{"compound": "Zn5STe4", "space_group": "Cm", "system": "substitutional P on the Te site (site 2 of 2), 1/12 substitution", "method": "DFT-HSE06", "remark": "doubtful", "ΔE_sub [eV]": 1.67}
{"compound": "ZrSi2 (zirconium silicide)", "space_group": "P2_1/m", "method": "r2SCAN+SOC", "DOS within ~0.4 eV of E_F [states/eV per atom]": 0.268}
{"compound": "TiCu2", "space_group": "P6/mmm", "method": "EAM (force field)", "frequency of the lowest Γ-point optical mode (negative values denote imaginary frequencies) [1/cm]": -53.70}
{"compound": "MgHfAl2", "space_group": "P4/mmm", "system": "neutral Al vacancy, 32-atom cell, from the pure elements", "method": "DFT-PBEsol", "remark": "doubtful", "formation energy E_f [eV]": 1.91}